{"compound": "tetragonal Ba2IrGaN", "space_group": "P4/mmm, no. 123", "method": "DFT (PBEsol)", "formation energy [eV/atom]": -0.47}
{"compound": "Cs3ScF6", "space_group": "Fm-3m", "method": "rSCAN", "remark": "doubtful: it includes the strain energy of another functional's geometry", "formation energy [eV/atom]": -3.53}
{"compound": "monoclinic Ca2ZrSnN4", "space_group": "P2/m, no. 10", "method": "DFT (r2SCAN)", "formation energy [eV/atom]": -1.17}
{"compound": "tetragonal La5As4S", "space_group": "I4/mmm, no. 139", "method": "hybrid DFT (HSE06)", "remark": "doubtful: it includes the strain energy of another functional's geometry", "formation energy [eV/atom]": -1.95}
{"compound": "tetragonal Y3PSb2", "space_group": "I4/mmm, no. 139", "method": "WC", "remark": "doubtful: it includes the strain energy of another functional's geometry", "formation energy [eV/atom]": -1.34}
{"compound": "orthorhombic AgCu9", "space_group": "Pmmm, no. 47", "method": "r²SCAN+rVV10", "formation energy [eV/atom]": 0.04}
{"compound": "NiPd2Si4", "space_group": "C2/m", "method": "MACE-MPA-0 (machine-learned potential)", "formation energy [eV/atom]": -0.33}
{"compound": "Pd3Au3Ag3InSn5", "space_group": "R3", "method": "DFT (PBEsol)", "formation energy [eV/atom]": -0.19}